Calculations on the Ca–P complex (CaGa–PN) in hexagonal GaN (net spin 0 μB at charge +1 and 1 μB at charge 0, in a metastable form at charge +1) with HSE06 (remark: it has rearranged away from the named sites) yield an E(+/0) - E_VBM of 0.78 eV and an E_CBM - E(+/0) of 2.43 eV.
With G0W0@r²SCAN + r²SCAN relaxation energies, we obtain for a substitutional Cd impurity at the Hf site (CdHf) in ordered Hf0.5Zr0.5O2 (space group P2_1) (an ordered alloy) (remark: a charge may not be stable; the host's gap may be too narrow; the carriers probably lie mostly on the host's atoms; not converged with the cell's size; not checked against measurements) an E(0/-) - E_VBM of 1.27 eV and an E(-/2-) - E_VBM of 0.78 eV.
Calculations on a substitutional Ga impurity at the Si site adjacent to a substitutional vanadium impurity at the Si site in 4H-SiC (in its lowest form at each charge) with r²SCAN (remark: the pair may not be bound; not checked against measurements) yield an E(-/2-) - E_VBM of 2.35 eV, a pressure coefficient of the (-1/-2) transition level relative to the valence band maximum of 15 meV/GPa and a d[EC − ε(-1/-2)]/dP of -13 meV/GPa.
Calculations on C on Al's site next to interstitial H in α-Al2O3 (space group R-3c) (in its lowest form at each charge) with HSE06 (remark: depends on the cell's size; not checked against measurements) yield an E(2+/0) - E_VBM of 3.42 eV, a pressure coefficient of the (+2/0) transition level relative to the valence band maximum of -17 meV/GPa and a d[EC − ε(+2/0)]/dP of 69 meV/GPa.
Calculations on the C–vacancy complex (CO–VO) in monoclinic HfO2 (space group P2_1/c) (on the O site with 4 Hf neighbours at a mean 2.20 Å and the O site with 3 Hf neighbours at a mean 2.08 Å, net spin 1 μB at charge -1 and 0 μB at charge -2, in a metastable form at charge -2) with HSE06 yield an E(-/2-) - E_VBM of 4.97 eV and an E_CBM - E(-/2-) of 0.75 eV.
With HSE06, we obtain for a substitutional Be impurity at the Mo site (BeMo) in 2H-MoTe2 an E(-/2-) - E_VBM of 0.89 eV and an E_CBM - E(-/2-) of 0.32 eV.
With HSE06, we obtain for the vacancy–H complex (V(O)–H(i)) in quartz (SiO2) (space group P3_221) (net spin 0 μB at charge +1 and 1 μB at charge 0) (remark: one charge is never the lowest (negative U)) an E(+/0) - E_VBM of 5.23 eV and an E_CBM - E(+/0) of 2.60 eV.
Calculations on the H–O complex (H(i)–O(i)) in β-Ga2O3 (space group C2/m) (net spin 1 μB at charge +2 and 0 μB at charge +1) with HSE06 (remark: the pair isn't bound at some charges) yield an E(2+/+) - E_VBM of 0.88 eV and an E_CBM - E(2+/+) of 3.33 eV.